DFT results

Ca2Au3In (Imm2) by DFT-r2SCAN => Ca 3d contribution to N(E_F) in states per eV per Ca atom 0.43, Au 5d contribution to N(E_F) in states per eV per Au atom 0.073, In 5s contribution to N(E_F) in states per eV per In atom 0.071, In 5p contribution to N(E_F) in states per eV per In atom 0.90
AgNiPdO4 (Imma) by r2SCAN+U => minimum nickel–oxygen bond distance d_min 1.95 angstrom, minimum palladium–oxygen bond distance d_min 2.02 angstrom, minimum silver–oxygen bond distance d_min 2.16 angstrom
Ga2Ag4La (Cmmm, no. 65) by DFT-r2SCAN => interband contribution to ε_2 at 3 eV 6.5, interband contribution to ε_2 at 5 eV 7.3
C10H7BF2N2O2 (P-1, no. 2) by r2SCAN+rVV10 => elastic stiffness constant C45 -1.8 GPa, elastic stiffness constant C46 -1.8 GPa, elastic stiffness constant C56 -0.4 GPa
Hf5TiN5 (C2/m) by DFT-r2SCAN => volume 12 Å3/atom
PtPd2RhBa6 (R3, no. 146) by DFT-r2SCAN => Ba 5d contribution to N(E_F) in states per eV per Ba atom 0.62, Rh 4d contribution to N(E_F) in states per eV per Rh atom 0.17, Pd 4d contribution to N(E_F) in states per eV per Pd atom 0.059, Pt 5d contribution to N(E_F) in states per eV per Pt atom 0.073
InNb2Hf (P4/mmm, no. 123) by DFT-r2SCAN => interband contribution to ε_2 at 0.5 eV 56, interband contribution to ε_2 at 0.75 eV 62, interband contribution to ε_2 at 1 eV 38, interband contribution to ε_2 at 1.25 eV 30, interband contribution to ε_2 at 1.5 eV 27, interband contribution to ε_2 at 2 eV 23
BiPt5Pd (P4/mmm, no. 123) by DFT-r2SCAN => volume-normalised absorption cross-section of a small spherical particle in water over 400–700 nm 14 μm²/μm³, volume-normalised absorption cross-section of a small spherical particle in water over 700–1350 nm 3.0 μm²/μm³
Eu3PbI8 (P3m1, no. 156) by r2SCAN+rVV10 => ΔE_f -1.6 eV/atom
HfBi2SrO6 (R3, no. 146) by DFT-HSE06 => calculated E_g 4.2 eV
BaNa2H4 (Cmcm, no. 63) by r2SCAN+rVV10 => electron band mass 0.81 mₑ
YTa2Fe3 (P4/mmm) by DFT-r2SCAN => Y 4d contribution to N(E_F) in states per eV per Y atom 0.39, Ta 5d contribution to N(E_F) in states per eV per Ta atom 0.23, Fe 3d contribution to N(E_F) in states per eV per Fe atom 0.38